Calculated properties

With HSE06, we obtain for monoclinic CaAuMgZnGa (space group C2) an elastic Debye temperature θD of 232.0 K.

With HSE06, we obtain for a neutral N vacancy (site 2 of 4) in Ga2Al3N4P (space group R3m) (30-atom cell, from the pure elements) (remark: doubtful: it includes the strain energy of another functional's geometry) a formation energy of 3.4 eV.